Calculated properties

formula	symmetry	case	functional	remark	result
alpha-Ge	-	O interstitial migration, path: the lowest for long-range travel, charge 0	DD-r²SCAN	the same calculation in r2SCAN missed its lab check	lowest eigenvalue of the saddle-point elastic dipole tensor relative to the orientation-averaged ground state (positive for lattice expansion) -9.5 eV; middle eigenvalue of ΔP = P_saddle − ⟨P_ground state⟩, with ⟨ ⟩ the average over orientations (positive for lattice expansion) 0.5 eV; largest principal value of the saddle-point elastic dipole tensor relative to the orientationally averaged ground-state dipole tensor (positive for lattice expansion) 5.8 eV
(101) surface of α-cristobalite SiO₂ with a single-silanol density of 4.9 nm⁻²	-	C atom (in C12H15HfO; bonded to H, 2 C and Hf; one of 8 alike) of the adsorbed product of the step O-Hf(MeCp)2(OMe)* + H2O → O-Hf(MeCp)2(OH)* + MeOH (earlier: Hf(MeCp)2Me(OMe) binds at O-H and loses Me as CH4), adsorbed at a surface density of 0.61 × 10¹⁴ per cm²	HSE06 ΔSCF on r²SCAN+rVV10 geometries	not checked against measurements; the product may have lower forms	core-level C 1s binding-energy shift (relative to C bonded to H, 2 C and Hf in gaseous Hf(MeCp)2Me(OMe), a mean over 4 such atoms) 0.48 eV
amorphous Ga-Zn-O with Ga:Zn = 5:1	-	O atom (bonded to 3 Ga; 3.49 Å from the defect) at an O vacancy with two H 2.7 and 4.2 Å away (charge +2; as one H on metal and a hydroxyl; the missing O was bonded to 3 Ga; the metals nearest to the vacant site are Ga at 2.0 Å, Ga at 2.1 Å, Ga at 2.4 Å, Ga at 2.8 Å and Ga at 3.4 Å)	r²SCAN	not checked against measurements; a learned potential made the glass; without the cell's charged background, about 0.2 eV higher per unit of positive charge; with the core hole its sign may differ	initial-state contribution to the O 1s binding energy shift from the average over O atoms in the defect-free film 0.90 eV; O 1s binding energy shift in the initial-state approximation, relative to the same atom without the defect 0.18 eV
2H-WSe₂	-	Ce-on-W substitution, each chemical potential set to the energy per atom of the pure element	HSE	a hybrid suits this metal reservoir poorly; not checked against measurements	defect formation energy of the -1 charge state for EF at the valence band edge -0.02 eV
amorphous multicomponent oxide with In, Ga and Zn cations in a mole ratio of 1:4:1	-	O atom (bonded to 1 In, 1 Ga and 2 Zn at 1.85 to 2.41 Å), defect-free, melt-quenched sample 4	LAK on r²SCAN geometries	such values missed their lab check; a learned potential made the glass	NQCC C_Q for ¹⁷O 3.28 MHz
surface reaction BH₂_ads → BH_ads + H_ads on single-crystal Pt(111)	-	-	rev-vdW-DF2	this method missed its lab check; no saddle was found on the path	forward barrier on the proposed reaction coordinate, measured from the adsorbed reactant 0.00 eV
hydrogenated amorphous SiC with 42 atomic percent hydrogen (simulated as Si₄₀C₄₄H₆₀)	-	reaction Si-CH3 + CH3OH → Si-OCH3 + CH4 of one molecule with one Si-CH3 bond, for one 1.85 Å bond chosen for a low-energy transition state, attacked Si bonded to 4 C, leaving C bonded to 3 H and 1 Si at 105°, 111° and 116° to that bond	r²SCAN+rVV10	this method missed its lab check on reaction energies; the glass is a bond-switching model	Gibbs free energy of reaction at 25 °C with the byproduct released to the gas phase and each gas at 1 bar -1.17 eV; Gibbs free energy of reaction at 400 °C with the byproduct released to the gas phase and each gas at 1 bar -1.01 eV; Gibbs free energy of reaction at 900 °C with the byproduct released to the gas phase and each gas at 1 bar -0.80 eV
reaction of adsorbed Al(CH₃)₃I with adsorbed MoO₂I to form adsorbed Al(CH₃)₂I and MoO₂(CH₃)I on Mo(111)	-	-	r²SCAN+rVV10//rev-vdW-DF2	this method puts whole depositions too far uphill; a pose with a barely broken bond is lower	reaction energy at infinite separation of the adsorbed species -1.49 eV
the aqueous cleavage of the Si-Si bond of SiH2-Si on an edge of a ten-atom cage cut from silicon and capped with H, as on a (100) face (a cluster model of silicon) by F⁻ with NH4⁺	-	3 further explicit waters, etchant at 1 mol/L, its parts already together, associative path	ωB97M-V/C-PCM//B3LYP-D4	this method missed its lab check	G_rel of the product complex (25 °C, reference: infinitely separated reactants) -14.4 kJ/mol
C1 Hf1	Fm3̄m, #225	Na diffusion via vacancies, substitutional on the Hf site, paired with V_Hf	r²SCAN	-	QB(Na, TS) from Bader charge analysis 0.80 e; transition-state sodium magnetic moment 0 μ_B; defect relaxation volume in the saddle-point configuration 8.7 Å3; minimum Na-C distance at the transition state 2.40 Å
Ru(C6H6)(chd) adsorbed on Ru(10-15) precovered with 1.2 chd per nm²	-	1.69 nm² cell, chd: 1,3-cyclohexadiene	rev-vdW-DF2	this method missed its lab check on clean surfaces; an adsorbate's ring lies on the surface, and has nearly left its metal; an adsorbed state may be short-lived	shift in adsorption energy vs. the clean surface (positive if weaker) 0.81 eV
reaction AlI3* → AlI2* + I* on Al-terminated γ-TiAl(110) precovered with 17.5 Al per nm²	-	lateral cell area: 1.37 nm²	r²SCAN+rVV10//rev-vdW-DF2	the same calculation in rev-vdW-DF2 missed its lab check on clean surfaces' barriers; the slab's lower magnetic state isn't used	activation energy from the adsorbed reactant 0.24 eV; transition-state energy relative to the gas-phase reactant -1.60 eV
thermal ALD of Ir on Ir(211) from Ir(cod)Cp, then O3	-	doses: 10 Pa for 2 s then 100 Pa for 10 s, with 5 s purges, cod: 1,5-cyclooctadiene	a mean-field microkinetic model on optB88-vdW//rev-vdW-DF2 (worse than guessing on published processes)	this model missed its lab check; every site acts as a step edge in the model; the precursor already loosens a ligand as it lands; the model has no sink for the precursor's carbon, so any that stays limits growth; crowding rests on a rough rule; saturation is unsure, as dense layers rebuild the surface; self-limited growth	net Ir gain per ALD cycle at a substrate temperature of 300 °C 1.8 atoms/nm²
sinoite (Si₂N₂O)	-	Zr interstitial migration, path: the lowest for long-range travel along one line, charge +2	HSE	the supercell may bias an open shell's anisotropy; not checked against measurements	rate of change of the diffusion barrier with equibiaxial tensile strain in the (001) plane -88 meV/%; slope of the hopping barrier versus tensile strain for uniaxial loading along [100] -13 meV/%
rutile SnO₂	P4₂/mnm, #136	Zn-on-Sn substitution next to an O vacancy, lowest formation energy configuration for each q	DD-r²SCAN	not checked against measurements	relaxation volume (charge state +2, electron reservoir at the VBM) 1.9 Å3; relaxation volume at charge +2, Fermi level at the bottom of the conduction band 19.1 Å3; change in formation energy per unit tensile biaxial strain in the (001) plane for charge state +2 with the Fermi level at the valence band maximum 53 meV/%; dE_f/dε for uniaxial stress ∥ [100] (ε > 0 in tension, q = +2, EF = E_VBM, min. over orientations) -24 meV/%; maximum strain derivative of the defect formation energy over orientations, uniaxial tension along [100], charge state +2, Fermi level at the VBM 46 meV/%
O-enriched TiN(001)/monoclinic ZrO₂(010)/TiN(001) heterostructure (O excess of 5.5 nm⁻²)	-	Ti atom (bonded to 2 O at 1.92 to 2.06 Å, 4 N at 2.01 to 2.64 Å and 1 C at 2.08 Å; bonded to the added C; 0.4 Å outside the electrode's outer plane) at C on N's site (in the electrode's outer plane) in a stack	PBEsol ΔSCF on r²SCAN geometries	atoms' shifts narrowly missed their lab check; one small model of the interface	Fermi-level-referenced Ti 2p3/2 binding energy (calibrated with one measured line) 456.50 eV; Ti 2p binding energy shift with respect to the average peak position within the electrode without the defect 1.02 eV; initial-state contribution to the Ti 2p core-level shift relative to the mean line position inside the electrode without the defect 0.70 eV; final-state contribution to the Ti 2p core-level shift relative to the mean line inside the electrode without the defect 0.32 eV